First-principles data

P42/nmc-phase Hf₀.₅Zr₀.₅O₂ with 6.25% Sn cation substitution and uncompensated vacancies on 1.56% of the O sites, stress-free, one quasi-random Hf15Zr15Sn2O63 cell by DFT-r2SCAN (remark: the same calculation in r2SCAN+rVV10 missed its lab check) => energy above the polar orthorhombic phase (Pca2_1) 38.6 meV per formula unit